Calculated properties

Formula, Symmetry, Theory, Ionization potential [eV]
(0001)-oriented brucite magnesium hydroxide surface, No. 164, r²SCAN+rVV10, 4.73